Calculated properties

r2SCAN meta-GGA run on Li₃NiO₁₂Sb₄ (P1) finished: bulk modulus = 149 GPa
r2SCAN meta-GGA run on Ca₇N₆Si (Pbcn), V_{N} (q = 0) finished: change of the net moment by a vacancy = 1 μB